DFT results

3C polytype of SiC (F-43m) with zinc substituting for 3.12% of the carbon at a dopant density of 1.5×10²¹ cm⁻³, periodic array of neutral dopants, at the undoped r2SCAN lattice, no spin-orbit coupling by TASK on r2SCAN geometries (remark: not checked against measurements; the valence band edge is ill-defined) -> mean energy of the minority-spin Zn p level in the conduction band (above the valence band edge) 2.08 eV, bottom of the minority-spin Zn p level in the conduction band (above the valence band edge) 1.99 eV, top of the minority-spin Zn p level in the conduction band (above the valence band edge) 2.27 eV, filling of the minority-spin Zn p level in the conduction band 1.0 %, share on Zn of the minority-spin Zn p level in the conduction band 29 %